First-principles data

With DFT-PBE, we obtain for GaAlO3 (Cm) a hole eff. mass (directional harmonic avg.) of 3.711 mₑ.
Calculations on NiPS3 (C2/m) (+6.75% shear strain between [100] and [010]) with PBE+D3(BJ) yield a net magnetic moment μ of 0.00 Bohr magnetons per atom.